DFT results

crystal  theory  remark  result
a-ZrO₂ covered by Ni₃W  r2SCAN with HSE06 band edges  a learned potential made the glass; doubtful  Schottky barrier height for holes 3.572 eV
MgSiN₂(010)/Cu(001) interface  r2SCAN+rVV10  -  interfacial separation 1.84 Å
Si0.09375Ge0.90625/ZnSe on GaAs(110)  HSE06 + SOC  -  valence band offset (Si₀.₀₉₃₇₅Ge₀.₉₀₆₂₅ relative to ZnSe) 1.533 eV; calculated band gap of Si₀.₀₉₃₇₅Ge₀.₉₀₆₂₅ 0.745 eV; calculated band gap of ZnSe 2.318 eV
monoclinic CuAl(101̄)/orthorhombic TcP₃(100)  r2SCAN+rVV10  -  minimum distance across the interface d_min 2.30 Å; interface dipole Δ -0.56 eV
Fd-3m YRh2(110) on F-43m LuNiSb(110)  r2SCAN+rVV10  -  minimum distance across the interface d_min 2.31 Å; interface dipole Δ 0.30 eV
V₂O₅ bilayer  r2SCAN+rVV10  -  work of adhesion 0.441 J m-2; tangential interface stiffness (K_t) 83.3 GPa/nm; gap between the layers' outermost nuclei 0.096 Å
fcc Pd(100) on top of tetragonal Ba₃SiO₅(001)  r2SCAN+rVV10 with HSE06 band edges  this method failed a lab check: a barrier's change between two metals on one substrate  Schottky barrier height for electrons 3.32 eV; Schottky barrier height for holes 1.61 eV
BeAl₂O₄(100)/In(101) interface  r2SCAN+rVV10  this method failed a lab check: a work of adhesion's change between two substrates  interfacial work of separation 1.20 J m-2; W_ad (capped at 2γ_metal) 1.03 J m-2; contact angle θ 0 degrees